Task: estimate the GGA-PBE result for RhPb2 [I4/mcm, No. 140].
Answer: N(E) within ~0.2 eV of EF 0.542 states/eV per atom

Task: estimate the SevenNet-0+D3(BJ) (machine-learned potential) result for a 2D form of W2MoS3Se3 [Cm, No. 8] (1-layer).
Answer: E_f -0.75 eV atom⁻¹

Q: What does MACE-MPA-0 (machine-learned potential) give for a neutral vacancy on the P sublattice (V_P) (next to 3 Al and 1 In) in In2AlP3 [P3m1, No. 156] (relative to the pure elements, supercell of 24 atoms)?
A: The energy of formation is 2.85 eV.

Q: What does HSE06@PBE give for ordered Hf0.5Zr0.5O2(010) surface [Pc, No. 7] (15.1-Å-thick slab)?
A: The computed bandgap is 5.30 eV.

Task: estimate the PBE+D4 result for Li3Ag [Fm-3m].
Answer: computed bandgap 0.00 eV

Task: estimate the optB88-vdW result for a 2D form of ScHO2 [Cmc21, No. 36] (1-layer).
Answer: ionization potential (IP) 5.45 eV

Q: What does r²SCAN give for ordered Ta0.5Nb0.5Si2 [P2, No. 3]?
A: The cell length a is 4.789 Å, the lattice parameter b is 8.291 Å, the lattice constant c is 6.566 Å and the conventional-cell β is 90.00 degrees.

Q: What does r²SCAN give for the (100) surface of D022 VPt3 [I4/mmm] (3.8 Å film)?
A: The net spin moment is 0.31 μB per atom.

Task: estimate the GGA-PBEsol result for F substituting for O (site 3 of 4) in Mg3ZnO4 [Pmm2] (1 in 16).
Answer: substitution energy 0.83 eV

Task: estimate the HSE result for HgAlInTe4 [C2, No. 5] (remark: doubtful: it includes the strain energy of another functional's geometry).
Answer: excess enthalpy over a mechanical mixture of I-4 HgAl2Te4 and I-4 HgIn2Te4 0.777 meV atom⁻¹

Task: estimate the LDA result for Sn on the In site (Sn_In) in chalcopyrite silver indium selenide (substituted fraction x = 1/8) (remark: doubtful).
Answer: total magnetic moment per cell 0.484 μB and largest atomic spin magnetic moment 0.093 μB

Task: estimate the PBE0@PBE result for a neutral vacancy on the Nb sublattice (V_Nb) in NbSbO5 [Cc, No. 9] (28 atoms/cell).
Answer: computed E_LUMO − E_HOMO 2.209 eV, total magnetic moment per cell 5 μB and largest atomic spin magnetic moment 0.878 μB

Task: estimate the PBE+D3(BJ) result for Cs2CdF4 [I4/mmm, No. 139].
Answer: bulk modulus B0 39 GPa

Task: estimate the r2SCAN+rVV10 result for a 2D form of ordered Sn0.5Ge0.5Se0.5Te0.5 [Pm, No. 6] (3 monolayers).
Answer: mean nearest-neighbour (NN) spacing 2.668 Å, vertical height h between the lowest and highest atoms 14.46 Å and average interlayer distance d 5.776 Å

Task: estimate the GGA-PBE result for Br on the Se site (Br_Se) in a sheet of NbSSe (x_Br = 8.33%).
Answer: N(E) within ~0.4 eV of EF 0.605 states/eV per atom

Q: What does r²SCAN give for Zr3C2N [P6322] (remark: doubtful: it includes the strain energy of another functional's geometry)?
A: The E_f is -1.21 eV atom⁻¹.